{"formula": "NbPtSi", "sg": "Pnma", "case": "(010) surface, 9.5 Å film", "xc": "BEEF-vdW", "work function [eV]": 4.78}
{"formula": "V4ZnAlC2", "sg": "P-6m2", "case": "(11-20) surface, 4.3 Å film", "xc": "r2SCAN meta-GGA", "work function [eV]": 4.12}